Computed values

With r2SCAN, we obtain for MgGaAl (space group Pnma) an energy of formation of -0.12 eV/atom.
Calculations on SnYBaP3 (space group #63) with r2SCAN yield a volume of 27.3 Å³/atom.